DFT results

Compound & Symmetry & Case & Functional & Remark & Result & observed \\
\hline
ordered In$_{0.5}$Ga$_{0.5}$As$_{0.5}$P$_{0.5}$ & Pmm2 & superlattice with a 3 + 3 repeat & PBE & - & density 4.819 g/cm³; mean distance to the nearest neighbour 2.508 Å; lattice constant a 4.124 Å; lattice constant b 4.133 Å; lattice constant c 17.62 Å; mean distance from Ga to its 4 nearest neighbours 2.471 Å & - \\
ordered Hf$_{0.5}$Zr$_{0.25}$Ti$_{0.25}$O$_{2}$ & P$\bar{4}$m2 & superlattice with a 2 + 2 repeat & PBEsol & - & density 8.147 g/cm³; mean distance to the nearest neighbour 2.022 Å; lattice constant a 3.520 Å; lattice constant c 20.53 Å; mean distance from Zr to its 4 nearest neighbours 2.051 Å; mean distance from Ti to its 4 nearest neighbours 1.979 Å & - \\
ZrSnS3Te & P2 & 2 + 2 superlattice & r2SCAN & - & density 3.635 g/cm³; mean distance to the nearest neighbour 2.472 Å; lattice constant a 6.208 Å; lattice constant b 6.035 Å; lattice constant c 10.60 Å; β of the conventional cell 93.31 ° & - \\
anatase hafnia & I4$_{1}$/amd & - & PBE & - & density 8.203 g/cm³; mean distance to the nearest neighbour 2.068 Å; lattice constant a 4.007 Å; lattice constant c 10.61 Å; mean distance from Hf to its 6 nearest neighbours 2.092 Å & HfO2 (phase not stated): density = 10.108 g/cm³ (X-ray diffraction) \\
ordered YTa$_{0.5}$Nb$_{0.5}$O$_{4}$ & P$\bar{1}$ & superlattice with a 2 + 2 repeat & PBEsol & - & density 6.651 g/cm³; mean distance to the nearest neighbour 1.971 Å; lattice constant a 5.098 Å; lattice constant b 5.407 Å; lattice constant c 10.57 Å; mean distance from Nb to its 4 nearest neighbours 1.914 Å & - \\
Li2Mg2BiAs & P21/m & 4 + 4 superlattice & PBEsol & - & density 4.819 g/cm³; mean distance to the nearest neighbour 2.724 Å; lattice constant a 7.048 Å; lattice constant b 4.042 Å; lattice constant c 16.76 Å; β of the conventional cell 90.43 ° & - \\
In$_{3}$AlPNSb$_{2}$ & Pmm2 & superlattice with a 2 + 2 repeat & PBEsol & - & density 5.486 g/cm³; mean distance to the nearest neighbour 2.434 Å; lattice constant a 3.926 Å; lattice constant b 4.259 Å; lattice constant c 23.89 Å; mean distance from N to its 2 nearest neighbours 2.150 Å & - \\
CsLaHf$_{2}$O$_{6}$ & Amm2 & - & PBE & - & density 8.175 g/cm³; mean distance to the nearest neighbour 2.214 Å; lattice constant a 8.363 Å; lattice constant b 5.912 Å; lattice constant c 5.956 Å; mean distance from Hf to its 6 nearest neighbours 2.111 Å & - \\
Ti$_{2}$Ga & P6$_{3}$/mmc & - & PBEsol & - & density 5.880 g/cm³; mean distance to the nearest neighbour 2.621 Å; lattice constant a 4.474 Å; lattice constant c 5.390 Å; mean distance from Ga to its 11 nearest neighbours 2.784 Å & a = 4.514 Å (B8_2 (Ni2In type)) \\
LuSc & P$\bar{6}$m2 & - & PBEsol & doubtful & density 7.081 g/cm³ & - \\
Ir$_{4}$Pd$_{3}$Au$_{3}$ & Pmmn & superlattice with a 2 + 2 repeat & PBEsol & - & density 18.54 g/cm³; mean distance to the nearest neighbour 2.693 Å; lattice constant a 2.754 Å; lattice constant b 13.79 Å; lattice constant c 7.919 Å; mean distance from Pd to its 12 nearest neighbours 2.743 Å & - \\
fluorite-type cobalt disilicide & Fm$\bar{3}$m & - & PBEsol & - & density 5.098 g/cm³; mean distance to the nearest neighbour 2.301 Å; lattice constant a 5.313 Å; mean distance from Co to its 8 nearest neighbours 2.301 Å & density = 4.95 g/cm³ (cubic), a = 5.365 Å (fluorite, 298 K) \\
ordered Sr$_{0.5}$Ca$_{0.5}$CoO$_{2}$ & P4/mmm & superlattice with a 1 + 1 repeat & PBE & - & density 5.129 g/cm³; mean distance to the nearest neighbour 2.078 Å; lattice constant a 3.830 Å; lattice constant c 6.832 Å; mean distance from Ca to its 8 nearest neighbours 2.498 Å; mean distance from Sr to its 8 nearest neighbours 2.636 Å & - \\
titanium monosulfide (TiS) & Cmcm & - & PBEsol & - & density 4.654 g/cm³; mean distance to the nearest neighbour 2.448 Å; lattice constant a 3.204 Å; lattice constant b 5.556 Å; lattice constant c 6.408 Å; mean distance from S to its 6 nearest neighbours 2.448 Å & TiS (P63/mmc): density = 4.57 g/cm³ (x-ray) \\
Ba$_{2}$TaSnO$_{6}$ & Fm$\bar{3}$m & superlattice with a 1 + 1 repeat & PBEsol & - & density 7.489 g/cm³; mean distance to the nearest neighbour 2.208 Å; lattice constant a 8.409 Å; mean distance from Sn to its 6 nearest neighbours 2.217 Å; mean distance from Ta to its 6 nearest neighbours 1.987 Å & - \\
Ga2Al2Se3S3 & P1 & 1 + 1 superlattice & PBE & - & density 3.568 g/cm³; mean distance to the nearest neighbour 2.323 Å; lattice constant a 6.706 Å; lattice constant b 6.725 Å; lattice constant c 7.290 Å; mean distance from Se to its 2 nearest neighbours 2.424 Å & - \\
Hf2CN & P4/nmm & 2 + 2 superlattice & PBE & - & density 13.11 g/cm³; mean distance to the nearest neighbour 2.257 Å; lattice constant a 3.243 Å; lattice constant c 9.225 Å; mean distance from N to its 6 nearest neighbours 2.312 Å; mean distance from C to its 6 nearest neighbours 2.285 Å & - \\
ordered Hf$_{0.5}$Ti$_{0.5}$O$_{2}$ & I$\bar{4}$m2 & superlattice with a 1 + 1 repeat & LDA & - & density 6.535 g/cm³; mean distance to the nearest neighbour 1.963 Å; lattice constant a 3.850 Å; lattice constant c 9.955 Å; mean distance from Ti to its 6 nearest neighbours 1.958 Å; mean distance from Hf to its 6 nearest neighbours 2.039 Å & Hf0.5Ti0.5O2 (Pbcn): density = 7.21 g/cm³ \\
ordered Cd$_{0.5}$Mg$_{0.25}$Zn$_{0.25}$S$_{0.5}$Se$_{0.5}$ & P3m1 & superlattice with a 2 + 2 repeat & PBEsol & - & density 4.549 g/cm³; mean distance to the nearest neighbour 2.450 Å; lattice constant a 4.105 Å; lattice constant c 26.84 Å; mean distance from Zn to its 4 nearest neighbours 2.447 Å; mean distance from Mg to its 4 nearest neighbours 2.513 Å & - \\
ordered Mo$_{0.5}$W$_{0.5}$SSe & P$\bar{6}$m2 & superlattice with a 1 + 1 repeat & PBE+D3(BJ) & - & density 7.505 g/cm³; mean distance to the nearest neighbour 2.469 Å; lattice constant a 3.214 Å; lattice constant c 12.41 Å; mean distance from Mo to its 6 nearest neighbours 2.414 Å; mean distance from W to its 6 nearest neighbours 2.525 Å & - \\
AgAuCuIn & Pmm2 & superlattice with a 2 + 2 repeat & r2SCAN & - & density 11.69 g/cm³; mean distance to the nearest neighbour 2.799 Å; lattice constant a 4.604 Å; lattice constant b 12.41 Å; lattice constant c 4.803 Å; mean distance from Ag to its 12 nearest neighbours 2.906 Å & - \\
tetragonal rutile tin dioxide & - & - & PBEsol & - & density 6.830 g/cm³; mean distance to the nearest neighbour 2.067 Å; lattice constant a 4.773 Å; lattice constant c 3.216 Å; mean distance from Sn to its 6 nearest neighbours 2.071 Å & density = 6.95 g/cm³ (298 K), a = 4.73, c = 3.18 Å (cassiterite) \\
NiFe$_{2}$Co & P$\bar{6}$m2 & - & PBE & - & density 8.359 g/cm³; mean distance to the nearest neighbour 2.510 Å; lattice constant a 2.510 Å; lattice constant c 8.348 Å; mean distance from Ni to its 12 nearest neighbours 2.519 Å & - \\
LiScSeS & P$\bar{6}$m2 & superlattice with a 3 + 3 repeat & PBEsol & - & density 3.085 g/cm³; mean distance to the nearest neighbour 2.516 Å; lattice constant a 4.434 Å; lattice constant c 15.46 Å; mean distance from S to its 5 nearest neighbours 2.534 Å; mean distance from Se to its 5 nearest neighbours 2.599 Å & - \\
Cs$_{2}$CdPbBr$_{6}$ & P4/mmm & superlattice with a 2 + 2 repeat & r2SCAN & - & density 4.636 g/cm³; mean distance to the nearest neighbour 3.060 Å; lattice constant a 5.795 Å; lattice constant c 22.72 Å; mean distance from Pb to its 6 nearest neighbours 2.930 Å; mean distance from Cd to its 6 nearest neighbours 2.827 Å & - \\
Hf$_{3}$ZrSiCN$_{2}$ & Pm & superlattice with a 1 + 1 repeat & PBEsol & - & density 10.74 g/cm³; mean distance to the nearest neighbour 2.310 Å; lattice constant a 5.839 Å; lattice constant b 3.309 Å; lattice constant c 5.891 Å; β of the conventional cell 109.3 ° & - \\
MnNi$_{3}$Zn$_{4}$ & P4/mmm & - & PBEsol & - & density 8.637 g/cm³; mean distance to the nearest neighbour 2.494 Å; lattice constant a 2.688 Å; lattice constant c 13.11 Å; mean distance from Zn to its 8 nearest neighbours 2.510 Å & - \\
PdPtAu$_{2}$ & P$\bar{6}$m2 & superlattice with a 4 + 4 repeat & LDA & - & density 18.51 g/cm³; mean distance to the nearest neighbour 2.775 Å; lattice constant a 2.775 Å; lattice constant c 37.42 Å; mean distance from Pt to its 12 nearest neighbours 2.818 Å; mean distance from Pd to its 12 nearest neighbours 2.793 Å & - \\
lithium copper tantalum oxide (LiCuTa2O6) & R-3 & 2 + 2 superlattice & PBEsol & - & density 8.165 g/cm³; mean distance to the nearest neighbour 1.980 Å; lattice constant a 5.169 Å; lattice constant c 27.86 Å; mean distance from Li to its 3 nearest neighbours 2.005 Å; mean distance from Cu to its 3 nearest neighbours 1.967 Å & - \\
ZrNbCN & P4mm & 4 + 4 superlattice & PBE & - & density 7.406 g/cm³; mean distance to the nearest neighbour 2.248 Å; lattice constant a 3.220 Å; lattice constant c 18.18 Å; mean distance from N to its 6 nearest neighbours 2.275 Å; mean distance from C to its 6 nearest neighbours 2.276 Å & - \\
ordered Hg$_{0.5}$Zn$_{0.5}$Se$_{0.5}$S$_{0.5}$ & R3m & superlattice with a 4 + 4 repeat & PBE & - & density 6.210 g/cm³; mean distance to the nearest neighbour 2.474 Å; lattice constant a 4.131 Å; lattice constant c 81.87 Å; mean distance from Se to its 4 nearest neighbours 2.582 Å; mean distance from S to its 4 nearest neighbours 2.507 Å & - \\
Ti$_{2}$NbVSi$_{3}$Pd & Pmmm & superlattice with a 2 + 2 repeat & PBEsol & - & density 6.329 g/cm³; mean distance to the nearest neighbour 2.574 Å; lattice constant a 3.453 Å; lattice constant b 4.132 Å; lattice constant c 15.82 Å; mean distance from V to its 12 nearest neighbours 2.701 Å & - \\